GaAl3Zn4Y2 (C222)
functional: DFT-r2SCAN
average distance d_avg from Al to the 4 nearest atoms: 2.554 Å

Ga2Al3CuO8 (Imm2)
functional: DFT-r2SCAN
average distance d_avg from Al to the 4 nearest atoms: 1.879 Å

GaAlIn2S4 (C2)
functional: DFT-PBEsol
average distance d_avg from Al to the 4 nearest atoms: 2.273 Å
average distance d_avg from Ga to the 4 nearest atoms: 2.287 Å

Al2In2PAsSb2 (Fmm2)
functional: DFT-r2SCAN
average distance d_avg from Al to the 4 nearest atoms: 2.564 Å

Ga3Al2Sb2As3 (Cm)
functional: DFT-r2SCAN
average distance d_avg from Al to the 4 nearest atoms: 2.528 Å
average distance d_avg from Ga to the 4 nearest atoms: 2.548 Å

GaAl7C2O8 (Cm)
functional: DFT-r2SCAN
average distance d_avg from Al to the 4 nearest atoms: 1.837 Å
average distance d_avg from Ga to the 4 nearest atoms: 1.910 Å

Ga3AlCaO7 (P1)
functional: DFT-r2SCAN
average distance d_avg from Al to the 4 nearest atoms: 1.767 Å

Ca2AlGaO5 (Cm)
functional: DFT-HSE06
average distance d_avg from Al to the 4 nearest atoms: 1.836 Å
average distance d_avg from Ga to the 4 nearest atoms: 1.908 Å

GaAl3Se8 (P1)
functional: r2SCAN+D3(BJ)
average distance d_avg from Al to the 4 nearest atoms: 2.416 Å

GaAlRbCsS4 (C2)
functional: DFT-r2SCAN
average distance d_avg from Al to the 4 nearest atoms: 2.259 Å
average distance d_avg from Ga to the 4 nearest atoms: 2.284 Å